Computed values

Compound, Space group, Theory, Net magnetic moment [μB/atom]
Ce8S17Ta, C2/m, r²SCAN, 0.12
At3CsV, P6_3/mmc, r²SCAN+rVV10, 0.00
VF4, Pnnm, r²SCAN+U+rVV10, 0.00
I8MnRbSn2, P-1, r²SCAN+U+rVV10, 0.00